Computed values

According to r2SCAN, a (10-11)-oriented surface of Hf10Ge7 (P-31m) has a surface energy of 1.85 J m⁻².
At the r2SCAN+rVV10 level, a (112)-oriented surface of TiSn6O8 (I-4) shows a surface energy of 0.52 J m⁻².